| Formula | Symmetry | Method | Result |
|---|---|---|---|
| Sc4NiIn12 | Im-3m | r2SCAN | average net Bader charge per Sc atom 1.39 e; average net Bader charge per Ni atom -0.55 e; average net Bader charge per In atom -0.42 e |
| CoPtS4 | P2/m | r2SCAN+rVV10 | average net Bader charge per Co atom 0.78 e; average net Bader charge per Pt atom 0.50 e; average net Bader charge per S atom -0.32 e |
| In2GaF6 | C2/m | r2SCAN | average net Bader charge per In atom 1.22 e; average net Bader charge per Ga atom 2.21 e; average net Bader charge per F atom -0.78 e |
| RaHf(AsO4)2 | C2/m | r2SCAN | average net Bader charge per Ra atom 1.75 e; average net Bader charge per Hf atom 2.81 e; average net Bader charge per As atom 2.87 e; average net Bader charge per O atom -1.29 e |
| Y2Rh3Au | R-3m | r2SCAN | average net Bader charge per Y atom 1.67 e; average net Bader charge per Rh atom -0.79 e; average net Bader charge per Au atom -0.97 e |
| ScNiRhIn | F-43m | r2SCAN | average net Bader charge per Sc atom 1.57 e; average net Bader charge per Ni atom -0.57 e; average net Bader charge per Rh atom -1.23 e; average net Bader charge per In atom 0.23 e |
| SrGa4Se7 | Pmn21 | r2SCAN+rVV10 | average net Bader charge per Sr atom 1.60 e; average net Bader charge per Ga atom 1.07 e; average net Bader charge per Se atom -0.84 e |
| Bi7Fe3Ti3O21 | Cm | r2SCAN+U | average net Bader charge per Bi atom 1.95 e; average net Bader charge per Fe atom 1.91 e; average net Bader charge per Ti atom 2.35 e; average net Bader charge per O atom -1.26 e |
| MgHfPd | P4/nmm | r2SCAN | average net Bader charge per Mg atom 1.43 e; average net Bader charge per Pd atom -2.23 e |
| NaCa2PuS4 | P2/m | r2SCAN | average net Bader charge per Na atom 0.86 e; average net Bader charge per Ca atom 1.52 e; average net Bader charge per Pu atom 1.83 e; average net Bader charge per S atom -1.43 e |
| Cs2KLaBr6 | P21/c | r2SCAN+rVV10 | average net Bader charge per Cs atom 0.86 e; average net Bader charge per K atom 0.84 e; average net Bader charge per La atom 2.01 e; average net Bader charge per Br atom -0.76 e |
| MgGa2Te4 | R-3m | r2SCAN+rVV10 | average net Bader charge per Mg atom 1.64 e; average net Bader charge per Ga atom 0.70 e; average net Bader charge per Te atom -0.76 e |
| C12H20N12Na2NiO18 | P-1 | r2SCAN+rVV10 | average net Bader charge per Na atom 0.91 e; average net Bader charge per Ni atom 1.07 e; average net Bader charge per C atom 1.99 e; average net Bader charge per O atom -1.25 e; average net Bader charge per N atom -1.34 e; average net Bader charge per H atom 0.60 e |
| Rb2PuZrSe4 | P2/m | r2SCAN+rVV10 | average net Bader charge per Rb atom 0.78 e; average net Bader charge per Pu atom 1.63 e; average net Bader charge per Zr atom 1.92 e; average net Bader charge per Se atom -1.27 e |
| CsRbAuH3 | P63/mmc | r2SCAN | average net Bader charge per Cs atom 0.78 e; average net Bader charge per Rb atom 0.79 e; average net Bader charge per Au atom -0.34 e; average net Bader charge per H atom -0.41 e |
| cubic spinel CdIn2O4 | - | r2SCAN | average net Bader charge per Cd atom 1.28 e; average net Bader charge per In atom 1.93 e; average net Bader charge per O atom -1.29 e |
| Ta4MoS10 | Cm | r2SCAN+rVV10 | average net Bader charge per Ta atom 1.88 e; average net Bader charge per Mo atom 1.25 e; average net Bader charge per S atom -0.88 e |
| SmRu2Si2 | I4/mmm | r2SCAN | average net Bader charge per Sm atom 1.66 e; average net Bader charge per Ru atom -1.07 e; average net Bader charge per Si atom 0.24 e |
| SnCl4·3H2O | P21/c | r2SCAN+rVV10 | average net Bader charge per Sn atom 2.30 e; average net Bader charge per O atom -1.24 e; average net Bader charge per H atom 0.64 e; average net Bader charge per Cl atom -0.60 e |
| C13H13Cl4N2OSb | P-1 | r2SCAN+rVV10 | average net Bader charge per N atom -1.33 e; average net Bader charge per H atom 0.16 e; average net Bader charge per Sb atom 1.69 e; average net Bader charge per C atom 0.20 e; average net Bader charge per O atom -1.18 e; average net Bader charge per Cl atom -0.63 e |
| SrLaInO4 | Pca21 | r2SCAN | average net Bader charge per Sr atom 1.59 e; average net Bader charge per La atom 2.10 e; average net Bader charge per In atom 1.91 e; average net Bader charge per O atom -1.40 e |
| Ru2TiIn | P4/mmm | r2SCAN | average net Bader charge per Ru atom -0.97 e; average net Bader charge per Ti atom 1.48 e; average net Bader charge per In atom 0.46 e |
| PdRhTe | P21/m | r2SCAN | average net Bader charge per Pd atom -0.12 e; average net Bader charge per Rh atom -0.19 e; average net Bader charge per Te atom 0.31 e |
| C18H14N2 | Pc | r2SCAN+rVV10 | average net Bader charge per C atom 0.08 e; average net Bader charge per H atom 0.09 e; average net Bader charge per N atom -1.33 e |
| C14H28Cu2O20 | P-1 | r2SCAN+rVV10 | average net Bader charge per Cu atom 1.30 e; average net Bader charge per H atom 0.56 e; average net Bader charge per C atom 0.48 e; average net Bader charge per O atom -1.25 e |
| Mg14MnCrO16 | Pmmm | r2SCAN+U | average net Bader charge per Mg atom 1.74 e; average net Bader charge per Mn atom 1.46 e; average net Bader charge per Cr atom 1.42 e; average net Bader charge per O atom -1.71 e |
| La3Zn3Al | C2/m | r2SCAN | average net Bader charge per La atom 1.14 e; average net Bader charge per Zn atom -1.08 e; average net Bader charge per Al atom -0.18 e |
| low-temperature NaTiSi2O6 pyroxene | - | r2SCAN+U | average net Bader charge per Na atom 0.89 e; average net Bader charge per Ti atom 2.11 e; average net Bader charge per Si atom 3.33 e; average net Bader charge per O atom -1.61 e |
| C7H7N3O3 | Pmn21 | r2SCAN+rVV10 | average net Bader charge per C atom 0.34 e; average net Bader charge per H atom 0.15 e; average net Bader charge per O atom -0.59 e; average net Bader charge per N atom -0.57 e |
| VCu3Au12 | P4/mmm | r2SCAN | average net Bader charge per V atom 1.24 e; average net Bader charge per Cu atom 0.42 e; average net Bader charge per Au atom -0.21 e |
| La2Au3Ga | Imm2 | r2SCAN | average net Bader charge per La atom 1.63 e; average net Bader charge per Au atom -1.05 e; average net Bader charge per Ga atom -0.13 e |
| Y4PdPSe2 | P2/m | r2SCAN | average net Bader charge per Y atom 1.76 e; average net Bader charge per Pd atom -1.95 e; average net Bader charge per P atom -2.05 e; average net Bader charge per Se atom -1.53 e |